DFT results

Al2Ga3N6Sc in P-4m2, Zn at the Ga position (site 1 of 2), 1 in 12 by HSEsol → computed ε(lowest unoccupied) − ε(highest occupied) 0.000 eV, largest single-site spin moment (m_max) 0.205 μB
Ba3Cl2Si in Immm by BEEF-vdW → computed ε(lowest unoccupied) − ε(highest occupied) 0.000 eV
SnGe2Si4 in C2, Al substituting for Si (site 2 of 8), 1 in 16 by HSE → computed ε(lowest unoccupied) − ε(highest occupied) 0.000 eV
NaCu2H2Se2O10 in C2/m by HSE → computed ε(lowest unoccupied) − ε(highest occupied) 0.036 eV, largest single-site spin moment (m_max) 0.491 μB
Cu2GeTe4Zn in I-42m by HSE → computed ε(lowest unoccupied) − ε(highest occupied) 0.404 eV
Ga5In2Sb7 in P1, Sn at the Sb position (site 5 of 7), 1 in 14 by optB86b-vdW → computed ε(lowest unoccupied) − ε(highest occupied) 0.000 eV
Al5Ga2P4Sb3 in R3m by GGA-PBEsol → computed ε(lowest unoccupied) − ε(highest occupied) 0.000 eV
Bi2MgSn in I-42d, Pb at the Sn position, 25% Pb by HSE (remark: doubtful: the k-points may have missed a band edge, or a crossing of bands) → computed ε(lowest unoccupied) − ε(highest occupied) 0.156 eV
ordered LiIn0.5Al0.5Se2 in I-42m, neutral In-site vacancy, 40-atom cell by HSE → computed ε(lowest unoccupied) − ε(highest occupied) 1.126 eV, net μ_spin per cell 1 μB, largest single-site spin moment (m_max) 0.281 μB
AsB5N3P in Imm2, Si at the P position, 1 in 5 by HSE → computed ε(lowest unoccupied) − ε(highest occupied) 0.000 eV
O4Pb3 in Pbam, B at the O position (4-fold site), 1 in 16 by DD-RSH-CAM → computed ε(lowest unoccupied) − ε(highest occupied) 0.000 eV
ordered MgGe0.5Si0.5O3 in P21/c, neutral Ge-site vacancy, 40-atom cell by DD-RSH-CAM → computed ε(lowest unoccupied) − ε(highest occupied) 3.803 eV, net μ_spin per cell 4 μB, largest single-site spin moment (m_max) 0.730 μB
In7GaP6As2 in Pm, neutral In-on-P antisite (site 4 of 6), 32-atom cell by optB86b-vdW → computed ε(lowest unoccupied) − ε(highest occupied) 0.000 eV
AgBiP2S6 in P-1, As at the S position (site 2 of 6), 1 in 24 by HISS → computed ε(lowest unoccupied) − ε(highest occupied) 1.672 eV, net μ_spin per cell 1 μB, largest single-site spin moment (m_max) 0.354 μB
IO6PbSc in P312, neutral I self-interstitial, 27-atom cell by DD-r²SCANH → computed ε(lowest unoccupied) − ε(highest occupied) 1.590 eV, net μ_spin per cell 1 μB, largest single-site spin moment (m_max) 0.284 μB
brownmillerite-type In2O5Sr2, K at the Sr position, 25% K by B1WC → computed ε(lowest unoccupied) − ε(highest occupied) 0.000 eV
wurtzite SZn in P63mc, Sb at the Zn position, 25% Sb by HSE → computed ε(lowest unoccupied) − ε(highest occupied) 0.000 eV
ordered Cd0.75Hg0.25S0.75Te0.25 in Pmm2, P at the S position (site 2 of 3), 1 in 12 by DD-RSH-CAM → computed ε(lowest unoccupied) − ε(highest occupied) 0.000 eV
ordered In0.875Al0.125As0.625Sb0.375 in Pm, P at the Sb position (site 1 of 3), 1 in 6 by r²SCAN+rVV10 → computed ε(lowest unoccupied) − ε(highest occupied) 0.000 eV
ordered In0.75Ga0.25P0.5As0.5 in R3m, Se at the P position (site 1 of 4), 1 in 12 by GGA-PBEsol (remark: doubtful: it relaxed to a cell whose proportions differ from the given one's by over 8%) → computed ε(lowest unoccupied) − ε(highest occupied) 0.000 eV
Se4Te3 in C2/m, Br at the Se position (4-fold site), 1 in 20 by r²SCAN+rVV10 → computed ε(lowest unoccupied) − ε(highest occupied) 0.000 eV
Ca6O8Sn in Fm-3m, Fe at the Sn position, 1 in 4 by RS-DDH → computed ε(lowest unoccupied) − ε(highest occupied) 3.845 eV, net μ_spin per cell 2 μB, largest single-site spin moment (m_max) 2.193 μB
Rb2CdNiF6 in Fm-3m, neutral Cu interstitial, 30-atom cell by DD-r²SCANH (remark: not the ground state) → computed ε(lowest unoccupied) − ε(highest occupied) 3.179 eV, net μ_spin per cell 5 μB, largest single-site spin moment (m_max) 1.829 μB
Au2Pb in Fd-3m, Bi at the Pb position, 25% Bi by TPSS → computed ε(lowest unoccupied) − ε(highest occupied) 0.000 eV
As5GaIn6Sb2 in Cm, neutral As-site vacancy (site 2 of 5), 42-atom cell by GGA-PBEsol → computed ε(lowest unoccupied) − ε(highest occupied) 0.000 eV
NaSc2BiO6 in R3, neutral Na-on-Bi antisite, 40-atom cell by r²SCAN0 → computed ε(lowest unoccupied) − ε(highest occupied) 0.000 eV, net μ_spin per cell 4 μB, largest single-site spin moment (m_max) 0.758 μB
C4HgMnN4Se4 in I-4, Si at the C position, 1 in 8 by HSE → computed ε(lowest unoccupied) − ε(highest occupied) 1.782 eV, net μ_spin per cell 10 μB, largest single-site spin moment (m_max) 4.449 μB
Ga2InP3 in Pmn21, neutral Ga-on-P antisite defect (next to 4 Ga), 24-atom cell by DFT-LDA (remark: doubtful: the moment doesn't fit the electron count, so bands are partly filled on this k-mesh) → computed ε(lowest unoccupied) − ε(highest occupied) 0.000 eV
In3Ga5P2As6 in Cm by DFT-LDA → computed ε(lowest unoccupied) − ε(highest occupied) 0.000 eV
As5Ga7Sb2 in Cm, S at the Sb position (site 1 of 2), 1 in 6 by GGA-PBEsol → computed ε(lowest unoccupied) − ε(highest occupied) 0.000 eV
BaCu6SeTe6 in P2 by DFT-LDA → computed ε(lowest unoccupied) − ε(highest occupied) 0.000 eV
Mg3O8V2 in Cmce, Fe at the Mg position (site 2 of 2), 1 in 6 by DD-RSH-CAM → computed ε(lowest unoccupied) − ε(highest occupied) 4.123 eV, net μ_spin per cell 4 μB, largest single-site spin moment (m_max) 3.748 μB